First-principles data

MACE-MPA-0 (machine-learned potential) gives double perovskite LiLa2NbO6 ((001) biaxial strain, ε = +0.5%) a total energy per atom referenced to zero strain of 0.298 meV/atom and an average in-plane stress (tensile positive) of 0.715 GPa. DFT-LDA predicts that Na2ZnSiS2Se2 (Fmm2, #42) ((010) biaxial strain, ε = -1.2%) has a total energy per atom referenced to zero strain of 2.158 meV/atom and an average in-plane stress (tensile positive) of -1.259 GPa. DFT (PBEsol) predicts that Cs2SeF2Cl4 (I4/mmm, #139) (+2.25% strain along [110], no Poisson relaxation) has a total energy per atom referenced to zero strain of 0.693 meV/atom and a tension-positive uniaxial stress of 0.356 GPa. EAM (force field) gives ZrPd3Au2 (Cmmm) (+2% biaxial strain in the (001) plane, other dimensions held) a total energy per atom referenced to zero strain of 11.70 meV/atom and an average in-plane stress (tensile positive) of 5.229 GPa. DFT (PBEsol) gives HfSnO4 (I-4m2, #119) ((110) biaxial strain, ε = +1.6%) a total energy per atom referenced to zero strain of 3.684 meV/atom and an average in-plane stress (tensile positive) of 2.786 GPa. r2SCAN meta-GGA predicts that Cu2CdGeSe3Te (Cm) (+1% uniaxial strain along [010]) has a total energy per atom referenced to zero strain of 0.496 meV/atom and a tension-positive uniaxial stress of 0.650 GPa. PET-OMat-S (machine-learned potential) predicts that SrSbBiO6 (P312, #149) (under uniaxial strain of +3% in the [11-20] direction) has a total energy per atom referenced to zero strain of 5.644 meV/atom and a tension-positive uniaxial stress of 3.868 GPa. r2SCAN meta-GGA predicts that Mg5SSeTe3 (R3m, #160) (under uniaxial strain of -0.8% in the [0001] direction) has a total energy per atom referenced to zero strain of 0.352 meV/atom and a tension-positive uniaxial stress of -0.470 GPa.